Simulation summary

the reaction Ru(C2H5)Cp(CO)2* → Ru(C2H4)Cp(CO)2* + H* on Ru(10-15) precovered with 8.9 CO per nm², 1.69 nm² cell; rev-vdW-DF2 (remark: this method missed its lab check on clean surfaces' barriers; it binds differently on the clean surface); difference in gas-referenced transition-state energy between the covered and clean surfaces (covered − clean): 0.96 eV
reaction Ti(N(CH3)2)2Cl2* → Ti(N(CH3)2)2Cl* + Cl* on Al-terminated Al3Ti(110) precovered with 17.9 Ti per nm², slab cell with a surface area of 1.4 nm²; optB88-vdW//rev-vdW-DF2 (remark: the same calculation in rev-vdW-DF2 missed its lab check on clean surfaces' barriers; the surface itself rearranges; the program warned about an electronic state; the layer rearranges into a lower form than its reference); difference in gas-referenced transition-state energy between the covered and clean surfaces (covered − clean): -4.02 eV
reaction Sc(Me-amd)3* → Sc(Me-amd)2* + Me-amd* on Al/Sc-terminated Al3Sc(111) precovered with 6.9 H per nm², 2.03 nm² cell, Me-amd: N,N'-dimethylacetamidinate; r2SCAN+rVV10//rev-vdW-DF2 (remark: the same calculation in rev-vdW-DF2 missed its lab check on clean surfaces' barriers; the layer rearranges into a higher form than its reference, and a lower one may exist; the search may have missed a lower arrangement of the layer; it binds differently on the clean surface); difference in gas-referenced transition-state energy between the covered and clean surfaces (covered − clean): 0.85 eV
the reaction Cu(Me-amd)* → Cu* + Me-amd* on Al-terminated θ-CuAl2(001) precovered with 6.2 C2H5 per nm², 1.46 nm² cell, Me-amd: N,N'-dimethylacetamidinate; optB88-vdW//rev-vdW-DF2 (remark: the same calculation in rev-vdW-DF2 missed its lab check on clean surfaces' barriers; the layer has a lower arrangement that the search missed; the barrier may be far too high, as the path may not begin at the reactant's lowest pose; the saddle has no imaginary mode on a rigid slab; the surface itself rearranges; the clean surface was searched harder than the layer); difference in gas-referenced transition-state energy between the covered and clean surfaces (covered − clean): 1.96 eV
step SiCl4* → SiCl3* + Cl* on Cl-precovered CoSi(100) (Co/Si termination, 6.8 Cl nm⁻²), slab cell with a surface area of 1.17 nm²; RPBE//rev-vdW-DF2 (remark: the surface itself rearranges; the layer rearranges into a higher form than its reference, and a lower one may exist; DFT didn't follow the whole path; it binds differently on the clean surface); difference in gas-referenced transition-state energy between the covered and clean surfaces (covered − clean): 2.49 eV
dissociation of adsorbed MoO2 into adsorbed MoO and O on C-precovered Mo(110) (7.1 C atoms per nm²), slab cell with a surface area of 1.12 nm²; r2SCAN+rVV10//rev-vdW-DF2 (remark: the same calculation in rev-vdW-DF2 missed its lab check on clean surfaces' barriers; the layer has a lower arrangement that the search missed; the surface itself rearranges; the search may have missed a lower arrangement of the layer; may include a further rebuilding of the surface; the clean surface's value is doubtful); difference in gas-referenced transition-state energy between the covered and clean surfaces (covered − clean): 0.16 eV
dissociation of adsorbed SiH2I2 into SiH2I* and I* on Si-terminated CoSi2(111) bearing 1.3 ⁱPr-amd per nm², 1.49 nm² cell, iPr-amd: N,N'-diisopropylacetamidinate; r2SCAN+rVV10//rev-vdW-DF2 (remark: the same calculation in rev-vdW-DF2 missed its lab check on clean surfaces' barriers; the clean surface's cell may differ in width; it binds differently on the clean surface); difference in gas-referenced transition-state energy between the covered and clean surfaces (covered − clean): -0.02 eV
bond scission in MoOCl4* giving MoCl4* + O* on Si-terminated tetragonal MoSi2(112) after adsorption of an additional 16.9 Si atoms nm⁻², slab cell with a surface area of 1.24 nm²; optB88-vdW//rev-vdW-DF2 (remark: the same calculation in rev-vdW-DF2 missed its lab check on clean surfaces' barriers; the layer has a lower arrangement that the search missed; the surface itself rearranges; counts from the reactant's rearranged layer; only an estimate, as no saddle converged; the clean surface's value is doubtful); difference in gas-referenced transition-state energy between the covered and clean surfaces (covered − clean): 0.05 eV